Simulation summary

Q: What does r2SCAN meta-GGA give for ScNiZn (space group Cmcm)?
A: The bare conduction-electron plasma energy E_p is 4.82 eV, the minimum unscreened plasma energy over polarizations is 4.28 eV, the lowest plasmon energy is 13.58 eV, the Q_LSP (−ε′/ε″) at 633 nm is 0.23, the solar-weighted absorptance of an optically thick sample is 39 % and the visible light transmittance of a 10 nm film is 30 %.

Task: estimate the r2SCAN meta-GGA result for CaCu5Si2 (space group Immm).
Answer: modulus of rigidity 45.0 GPa, E 118 GPa, Poisson's ratio 0.31, ρ 5.85 g/cm³, bulk modulus B 102 GPa and universal anisotropy index (5G_V/G_R + K_V/K_R − 6) 1.3

Task: estimate the r2SCAN+U+rVV10 result for K₂MnBr₅ (space group I4mm).
Answer: ΔE_hull 71 meV per atom and ρ 3.35 g/cm³

Q: What does r2SCAN meta-GGA give for ScMn₃B₂ (space group P6/mmm)?
A: The reflectance (λ = 450 nm) is 49 %, the reflectance (λ = 550 nm) is 47 %, the reflectance (λ = 633 nm) is 48 % and the reflectance (λ = 650 nm) is 48 %.

Q: What does r2SCAN+U+rVV10 give for InCrI₆ (space group C2)?
A: The centre of gravity of the occupied I 5p states with respect to the top of the valence band is -1.75 eV.

Q: What does r2SCAN meta-GGA give for CaIr₄Ge₂ (space group P4₂/mnm)?
A: The mean imaginary dielectric constant ε₂ due to interband transitions at wavelengths of 800 to 2500 nm is 24.

Q: What does r2SCAN+U give for CsMgCrF₆ (space group P312)?
A: The shortest Cr–F distance is 1.92 angstrom, the shortest Mg–F distance is 2.00 angstrom and the shortest Cs–F distance is 2.97 angstrom.

Q: What does r2SCAN+U give for CaMnF₄ (space group C2/c)?
A: The Pugh's ratio B/G is 2.16, the longitudinal sound velocity v_L is 5.69 km s⁻¹, the transverse sound velocity is 3.04 km s⁻¹, the average speed of sound is 3.40 km s⁻¹, the Debye temperature (Θ_D) is 430 K and the κ_min is 1.2 W/mK.

Q: What does r2SCAN+rVV10 shifted to the HSE06 gap give for BaHgSe₂ (space group Pmc2₁)?
A: The index of refraction along a at a wavelength of 589 nm is 2.73, the refractive index n_b at 589 nm is 3.23 and the c-axis refractive index at 589 nm is 3.05.

Task: estimate the r2SCAN meta-GGA result for TiCrRhZn (space group F4̄3m).
Answer: n(Ti 3d) per atom summed over filled states 3.0, titanium 3d band centre (filled states only, Fermi level at zero) -2.27 eV, n(Cr 3d) per atom summed over filled states 5.1, chromium 3d band centre (filled states only, Fermi level at zero) -2.39 eV, n(Rh 4d) per atom summed over filled states 8.4 and rhodium 4d band centre (filled states only, Fermi level at zero) -3.16 eV

Task: estimate the r2SCAN meta-GGA result for TaVNi (space group Amm2).
Answer: bare conduction-electron plasma energy E_p 2.02 eV, minimum unscreened plasma energy over polarizations 1.68 eV, lowest plasmon energy 20.49 eV, Q_LSP (−ε′/ε″) at 633 nm 0.11, solar-weighted absorptance of an optically thick sample 36 % and visible light transmittance of a 10 nm film 16 %

Task: estimate the r2SCAN meta-GGA result for CoPt₆Cu (space group P4/mmm).
Answer: average Bader charge of Co 0.81 e, average Bader charge of Pt -0.22 e and average Bader charge of Cu 0.49 e

Task: estimate the r2SCAN meta-GGA result for Ag₂FeGeSe₄ (space group Pmn2₁).
Answer: n(Ge 4p) per atom summed over filled states 2.2, n(Se 4p) per atom summed over filled states 4.7 and centre of gravity of the occupied Se 4p states with respect to the top of the valence band -3.27 eV

Q: What does r2SCAN+rVV10 shifted to the HSE06 gap give for C₁₃H₁₁N₃O₂ (space group P1̄)?
A: The direct-transition absorption onset at α = 1 × 10⁴ cm⁻¹ is 2.97 eV, the theoretical offset of the absorption onset above the band gap is 0.16 eV, the direct-transition absorption onset at α = 10 × 10⁴ cm⁻¹ is 3.02 eV, the α_dir(589 nm) is 0.00 per μm and the ideal solar cell efficiency for a 0.5 μm thick absorber with direct absorption only is 4.7 %.

Task: estimate the r2SCAN meta-GGA result for PtSiS (space group Pca2₁).
Answer: dE_g/dP 26.4 meV/GPa, theoretical volumetric deformation potential of the energy gap -4.11 eV, theoretical hydrostatic deformation potential of the lowest direct gap (dE/d ln V) -4.74 eV and bulk modulus B 156 GPa

Task: estimate the r2SCAN+rVV10 result for Cs₃Pu₃SbSe₈ (space group R3̄m).
Answer: magnetization 0.31 T and degree of spin polarisation at the Fermi energy 100 %

Q: What does r2SCAN meta-GGA give for HfZr₂Rh₂CuAl₃ (space group Amm2)?
A: The density of states at the Fermi energy is 0.28 per eV per atom.

Task: estimate the r2SCAN meta-GGA result for PaON (space group Pnma).
Answer: ΔE_hull 0.0 meV per atom, cohesive energy per atom 7.69 eV per atom, ρ 10.99 g/cm³ and energy of formation including the spin-orbit interaction -3.044 eV per atom

Q: What does r2SCAN meta-GGA give for LaRhGa₂Al₄ (space group P4/mmm)?
A: The average atomic basin volume of lanthanum from Bader analysis is 22.7 Å³, the average atomic basin volume of rhodium from Bader analysis is 35.8 Å³, the average atomic basin volume of gallium from Bader analysis is 26.4 Å³ and the average atomic basin volume of aluminum from Bader analysis is 9.5 Å³.

Task: estimate the r2SCAN+rVV10 result for EuBi₃O₄Cl₃ (space group I4mm).
Answer: magnetization M 0.61 μB per atom

Q: What does r2SCAN meta-GGA give for Ni6ZnP (space group R-3m)?
A: The real relative permittivity (n² − k²) at 633 nm is -1.7 and the imaginary permittivity ε″ at 633 nm is 18.

Q: What does r2SCAN+rVV10 shifted to the HSE06 gap give for C₂₆H₁₀F₂N₄Se₂ (space group P1̄)?
A: The principal refractive index at 589 nm (axis inclined 47° to c) is 1.36, the real part of the refractive index at 589 nm with the electric field 21° off the a axis is 1.19 and the principal refractive index at 589 nm (36° from b) is 2.23.

Q: What does r2SCAN shifted to the HSE06 gap with spin–orbit coupling give for SrUSn2S6 (space group R3)?
A: The theoretical offset of the absorption onset above the band gap is 0.21 eV, the direct-transition absorption onset at α = 10 × 10⁴ cm⁻¹ is 1.38 eV, the α_dir(589 nm) is 24 per μm and the ideal solar cell efficiency for a 0.5 μm thick absorber with direct absorption only is 26.0 %.

Q: What does r2SCAN meta-GGA give for Y₃CoAl₃Ge₂ (space group P6̄2m)?
A: The C_abs/V of a small sphere in water (400–700 nm) is 9.7 μm²/μm³ and the C_abs/V of a small sphere in water (700–1350 nm) is 3.4 μm²/μm³.

Q: What does r2SCAN meta-GGA give for Y₂Cu₃Ga₅ (space group P4̄m2)?
A: The N_4d(E_F) of Y in states/(eV·Y atom) is 0.58, the N_3d(E_F) of Cu in states/(eV·Cu atom) is 0.11, the N_4s(E_F) of Ga in states/(eV·Ga atom) is 0.032 and the N_4p(E_F) of Ga in states/(eV·Ga atom) is 0.25.

Q: What does r2SCAN+rVV10 give for Ba₄PoSe₃ (space group Pmmm)?
A: The shortest Ba–Se distance is 3.26 angstrom and the shortest Ba–Po distance is 3.39 angstrom.

Q: What does r2SCAN meta-GGA give for Mg5Au4Zn2 (space group C2/m)?
A: The N_5d(E_F) of Au in states/(eV·Au atom) is 0.039 and the N_3d(E_F) of Zn in states/(eV·Zn atom) is 0.004.

Task: estimate the r2SCAN+rVV10 result for K₄SnGeSe₆ (space group P1).
Answer: average Bader charge of K 0.82 e, average Bader charge of Sn 1.25 e, average Bader charge of Ge 1.03 e and average Bader charge of Se -0.93 e

Task: estimate the r2SCAN+rVV10 result for BaMnSe₃ (space group P6₃/mmc).
Answer: theoretical band-gap energy 0.00 eV

Task: estimate the r2SCAN meta-GGA result for Y8PtCu2 (space group C2/m).
Answer: average Bader charge of Y 1.08 e, average Bader charge of Pt -3.37 e and average Bader charge of Cu -2.64 e

Task: estimate the r2SCAN meta-GGA result for Li₄SeO₅ (space group C2/c).
Answer: compression modulus 75 GPa

Q: What does r2SCAN meta-GGA give for Sr₃Pd₆As₄P₂ (space group Immm)?
A: The n(Pd 4d) per atom summed over filled states is 9.3, the palladium 4d band centre (filled states only, Fermi level at zero) is -3.28 eV, the n(As 4s) per atom summed over filled states is 1.7, the arsenic 4s band centre (filled states only, Fermi level at zero) is -11.38 eV, the n(As 4p) per atom summed over filled states is 3.9 and the arsenic 4p band centre (filled states only, Fermi level at zero) is -3.59 eV.